DFT results

When scandium monosilicide in I41/amd, No. 141 (spin-orbit: if heavy) is calculated with phonons alone in r2SCAN, at 300 K, the phonon-limited electrical resistivity at room temperature (r2SCAN, including any spin-orbit correction) is 37.75 uOhm cm and the electron λ_mfp (300 K, r2SCAN, any SOC correction applied) is 5.6 nm.
When CuSrAsF in P4/nmm, No. 129 is calculated with r2SCAN+rVV10, the net magnetization is 0.00 μ_B/atom.